{"formula": "wurtzite LaN", "sg": "P63mc", "xc": "r2SCAN", "G [GPa]": 21, "modulus of elasticity in tension [GPa]": 58}
{"formula": "YInS2", "sg": "R-3m", "xc": "r2SCAN+rVV10", "mass per unit volume [g/cm3]": 4.39, "energy relative to competing phases [meV/atom]": 65, "atomization energy per atom [eV per atom]": 4.91}
{"formula": "Ni3Si2", "sg": "P21/m, No. 11", "case": "(11-1) surface, NSP calculation", "xc": "r2SCAN", "surface energy σ [J m⁻²]": 1.9}
{"formula": "lanthanum vanadite (LaVO3)", "sg": "Pnma, No. 62", "case": "double counting: following, bands: r2scan, kelvin: 600, wavelength: 633", "xc": "r2SCAN+DMFT at 600 K with a U on the anions", "DMFT reflectance at 633 nm [%]": 10, "α(633 nm) from DMFT [per μm]": 2.3, "DMFT absorption onset (α = 5 μm⁻¹) in the insulating state [eV]": 3.1, "α_sol (200 nm insulator film, DMFT) [%]": 35}
{"formula": "Be2B3C2N7", "sg": "P1, No. 1", "xc": "the Bethe-Salpeter equation (on r2SCAN's bands)", "S_1 exciton binding energy (BSE) [eV]": 0.446, "singlet–triplet energy gap ΔE_ST [meV]": 111.5, "polarization-maximized oscillator strength of the lowest bright excitonic transition [per nm³]": 7.2, "total oscillator strength of the first bright excitonic transition [per nm³]": 2.39, "E(first non-dark singlet) − E(S_1) [meV]": 0.000, "first bright exciton energy above S_1 [meV]": 0.000}
{"formula": "chalcopyrite zinc germanium arsenide", "case": "(100) surface", "xc": "r2SCAN", "surface energy σ [J m⁻²]": 0.8}
{"formula": "NbTaGeSi3", "sg": "P4mm, No. 99", "case": "(101) surface", "xc": "PBEsol", "surface energy σ [J m⁻²]": 2.2}
{"formula": "Y4SbTe3", "sg": "Pm-3m, No. 221", "xc": "r2SCAN+rVV10", "E_form [eV per atom]": -1.5}
{"formula": "Ta4Na3KSi8O28", "sg": "P1, No. 1", "case": "(001) surface", "xc": "r2SCAN", "surface energy σ [J m⁻²]": 1.2}
{"formula": "TlI3", "sg": "P-3c1", "case": "(10-12) surface", "xc": "r2SCAN+rVV10", "surface energy σ [J m⁻²]": 0.2}
{"formula": "Cu4Zr5", "sg": "I4/mmm, No. 139", "case": "(107) surface", "xc": "r2SCAN", "surface energy σ [J m⁻²]": 1.8}
{"formula": "In5AuS8", "sg": "F-43m, No. 216", "xc": "r2SCAN", "V/N [A^3/atom]": 23}
{"formula": "CuWO4", "sg": "P-1", "case": "temperature: 300", "xc": "Boltzmann equation in PET-OMat, on a structure that the potential relaxed and DFT didn't", "direction-averaged lattice thermal conductivity at 300 K from the phonon BTE with a machine-learning interatomic potential [W/m-K]": 6.56, "BTE-calculated κ_latt in the direction of easiest heat flow at 300 K (ML interatomic potential) [W/m-K]": 9.99, "smallest eigenvalue of κ_lat (ML potential, phonon BTE, T = 300 K) [W/m-K]": 2.70, "κ_L,max/κ_L,min at 300 K (MLIP, BTE)": 3.69, "average lattice thermal conductivity without isotope scattering at 300 K from the Boltzmann transport equation with a machine-learned interatomic potential [W/m-K]": 6.60, "MLIP-predicted mean relative line width of the phonon modes at 300 K from the Peierls-Boltzmann equation [%]": 1.62}
{"formula": "Li2SiSb", "sg": "P4/mmm, No. 123", "xc": "r2SCAN", "intermediate principal plasma energy normalized to the largest": 1, "solar absorption efficiency of a flat surface [%]": 23, "light transmittance τ_v of a layer of thickness 10 nm under daylight illumination [%]": 35, "−ε_1/ε_2 at 532 nm": 1.98, "reflectance (532 nm) [%]": 58, "polarised reflectance contrast ΔR at 532 nm [points]": 80}
{"formula": "LiCrV2S4", "sg": "P3m1", "xc": "r2SCAN", "computed electronic band gap [eV]": 0.0}
{"formula": "KGeNbO5", "sg": "P21/c", "case": "(100) surface, another cut", "xc": "r2SCAN", "surface energy σ [J m⁻²]": 0.8}
{"formula": "W2TaGeSi5", "sg": "I4mm, No. 107", "xc": "r2SCAN", "G [GPa]": 179, "modulus of elasticity in tension [GPa]": 419}
{"formula": "ZrP2O6S", "sg": "I-42d, No. 122", "xc": "r2SCAN+rVV10", "mass per unit volume [g/cm3]": 2.92, "energy relative to competing phases [meV/atom]": 148, "atomization energy per atom [eV per atom]": 5.75}
{"formula": "Be4Cu3Pd", "sg": "I4/mmm, No. 139", "case": "(116) surface", "xc": "r2SCAN", "WF [eV]": 4.8}
{"formula": "Pd4H3", "sg": "R-3m, No. 166", "xc": "rev-vdW-DF2", "V/N [A^3/atom]": 10}
{"formula": "ZrScLaBaO6", "sg": "P21, No. 4", "xc": "r2SCAN", "bulk modulus B [GPa]": 158}
{"formula": "Ta2HgO6", "sg": "Pbcn, No. 60", "xc": "HSE06", "computed electronic band gap [eV]": 4.6}
{"formula": "Mo4Te5Se3", "sg": "R3m, No. 160", "case": "carriers: holes, per-atom: 0.1", "xc": "r2SCAN", "r2SCAN T_c for p-type doping of 0.1 holes per atom [K]": 6.8, "r2SCAN superconducting transition temperature from anisotropic theory with 0.1 holes per atom [K]": 7.9, "e-ph coupling parameter for 0.1 doped holes per atom using the r²SCAN functional": 0.82, "logarithmic average phonon frequency ω_log at 0.1 holes per atom in r2SCAN [meV]": 12.4}
{"formula": "CdInTeI", "sg": "R3m", "xc": "r2SCAN+rVV10", "total magnetic moment per atom [Bohr magnetons per atom]": 0.0}